formula	symmetry	method	volume [Å³/atom]
Os$_2$B$_3$	P-6m2	r2SCAN	9.6
Sb$_5$Se$_5$S$_2$	C2/m	r2SCAN+rVV10	27.0
SrCdPF	P4/nmm	r2SCAN+rVV10	19.9
Os$_3$VTi$_2$	P-3m1	r2SCAN	14.2
SrVSi2O6	C2/c	r2SCAN+U	11.8
CdAg$_2$GeS$_4$	Pmn2$_1$	r2SCAN+rVV10	22.6
Al$_2$TlKAs$_4$S$_{10}$	P1	r2SCAN	25.7
MgZn2O3	Immm	r2SCAN	9.6